Calculated properties

surface reaction CoCl$_{2}$(ads) → CoCl(ads) + Cl(ads) on Al/Co-terminated CoAl(110) initially covered with CH$_{3}$CH(CH$_{2}$)CH$_{3}$ at 3.3 per nm², 0.91 nm² cell; rev-vdW-DF2 (remark: the saddle has no imaginary mode on a rigid slab; the barrier may be too low, as DFT didn't follow the whole path); stretched Co-Cl bond length in the TS geometry (bond breaking): 2.58 Å; net Bader charge on the adsorbate in the activated complex: -1.04 e; ZPVE correction to the forward barrier height: 0.00 eV